Simulation summary

At the DFT (LDA) level, hexagonal MgCN2 (space group P6_3/mmc) ([1-100]–[0001] shear strain: +2.25%) shows a theoretical lowest direct band-gap energy E_dir of 3.943 eV.